DFT results

zinc-blende ZnS(110), with one H2S for each top Zn, a third of them split into SH and H, surface Zn atom (bonded to 4 S; 3.9 Å below the surface's top heavy atom; one of 3 alike) / r2SCAN+rVV10 (remark: the surface is metastable, as it has a lower form) / shortest Zn–S bond: 2.30 Å / longest Zn–S bond: 2.35 Å